According to r2SCAN+rVV10 + harmonic transition-state theory on rescaled rev-vdW-DF2 geometries and vibrations, outward C diffusion at CoSi(100) (Co/Si termination) (1.3 C nm⁻², initial state: lowest-energy site 2.15–4.3 Å deep, final state: lowest-energy site ≤ 2.15 Å deep) (remark: not checked against measurements; the slab may have a lower magnetic state) has a log10 of the rate constant in s⁻¹ (200 °C) of 9.6, a log10 of the rate constant in s⁻¹ (300 °C) of 10.3 and a log10 of the rate constant in s⁻¹ (400 °C) of 10.7.

According to r2SCAN with HSE06 band edges, W on Al's site in CuAu-ordered GaAlAs2 (P-4m2) (an ordered alloy, in the growth that favours it most, with chemical potentials relative to the elements of 0 eV for W and -1.09 eV for Al) (remark: not checked against measurements) has a formation energy with Fermi level at valence band top (charge +3) of 2.34 eV, a formation energy with Fermi level at valence band top (charge +2) of 1.91 eV, a formation energy with Fermi level at valence band top (charge +1) of 1.76 eV, a formation energy with Fermi level at valence band top (charge 0) of 2.86 eV, a formation energy with Fermi level at valence band top (charge -1) of 4.49 eV and a formation energy with Fermi level at valence band top (charge -2) of 6.89 eV.

According to ωB97M-V//r2SCAN+rVV10, MeSO3H adsorbed on amorphous HfO2 with 6.7 OH per nm² (coverage 0.84 per nm², reacted: split into CH3SO3 (on Hf) and H (on O), 1 O-H bond opened) (remark: not checked against measurements; one small patch, and a learned potential made the glass; other products may be lower) has a reactive adsorption energy from the gas (negative if exothermic) of -2.45 eV.

According to harmonic transition-state theory on rev-vdW-DF2, the reaction of adsorbed Al(CH3)2ClF with adsorbed TiF3 to give adsorbed Ti(CH3)F3 and adsorbed Al(CH3)ClF on Al-terminated γ-TiAl(110) (remark: this method missed its lab check on barriers; the saddle is only one stage's, and another may be higher; the barrier may be too low, as DFT didn't follow the whole path; DFT didn't follow the whole path) has a log10 of the forward rate constant in s⁻¹ (200 °C, per site at unit coverages) of 5.5, a log10 of the forward rate constant in s⁻¹ (300 °C, per site at unit coverages) of 6.6, a log10 of the forward rate constant in s⁻¹ (400 °C, per site at unit coverages) of 7.3 and a log10 of the backward rate constant in s⁻¹ (300 °C, per site at unit coverages) of 1.9.